Computed values

| crystal | space group | theory | remark | ΔE_mix vs. Pnma CaCO₃ and Pnma CdCO₃ [meV atom⁻¹] |
|---|---|---|---|---|
| CaCd₃C₄O₁₂ | P1̄, no. 2 | PBE | doubtful: the cell and its end members may not have kept one structure | -1.574 |